At the HSE06 on r²SCAN geometries level, an O atom (bonded to 3 Ga; 3.58 Å from the defect) at an O vacancy holding one H (charge -1; as H on metal; the missing O was bonded to 3 Ga; nearest metals Ga at 1.6 Å, Ga at 1.7 Å, Ga at 2.2 Å, Ga at 3.2 Å and Ga at 3.3 Å) in a-Ga-Zn-O (cation ratio Ga:Zn = 5:1) (remark: such values missed their lab check; a learned potential made the glass; metals trap two of the electrons) shows a ¹⁷O C_Q of -4.75 MHz.
At the r²SCAN with semicore states level, an O atom (bonded to 2 In, 1 Ga and 1 Zn at 1.93 to 2.17 Å) in In-Ga-Zn oxide (amorphous, 3:2:1 metal atomic ratio) (melt-quench model no. 3, without defects) (remark: such values missed their lab check; a learned potential made the glass) shows a ¹⁷O C_Q of 2.64 MHz.
At the DFT-r2SCAN level, an O atom (bonded to 1 In and 2 Ga; 3.66 Å from the defect) at interstitial H (charge +1; as a hydroxyl; nearest metals Ga at 2.3 Å, Ga at 2.5 Å, Ga at 2.6 Å, Ga at 3.0 Å and Ga at 3.2 Å) in a-In-Ga-O (cation ratio In:Ga = 1:5) (remark: such values missed their lab check; a learned potential made the glass) shows a ¹⁷O C_Q of 5.33 MHz and a quadrupolar asymmetry parameter η_Q of 0.46.